Simulation summary

According to HSE06, the (1 0 0) surface of La₂Ni₂Zn (Immm) (6.5 Å film) (remark: doubtful: it includes the strain energy of another functional's geometry) has a surface energy of 0.99 J/m^2.